dilithium metasilicate (Cmc21, #36) | r²SCAN, of the electrons alone, at long wavelengths | real part of the refractive index: 1.601 | optical birefringence: 0.023 [experimental value: refractive index = 1.584 (at 589 nm, least principal value)]